Computed values

- Cu (#225), Rh-O pair (Rh on Cu's site and interstitial O), separated by 2.06 Å, 4 host atoms adjacent to both, 5 Cu around O, 108-site supercell: r²SCAN closest O-Cu contact 1.92 angstrom